Calculated properties

A surface As atom (bonded to 3 In, and to Si of the adsorbate; 0.4 Å below the adsorbate-free surface's top heavy atom) beside the adsorbed product of the step SiH3(NiPr2) → SiH3* + NiPr2* on bare (110) face of InAs (adsorbate coverage of 0.64 per nm²) was studied in r2SCAN ΔSCF on r2SCAN+rVV10 geometries (remark: its lab check passed, but had no case like this; the product may have lower forms), where its As 3d5/2 core-level shift with respect to the substrate line equals 0.36 eV, its initial-state As 3d5/2 chemical shift referenced to the substrate signal equals 0.06 eV and its final-state contribution to the As 3d5/2 core-level shift relative to the substrate peak equals 0.30 eV.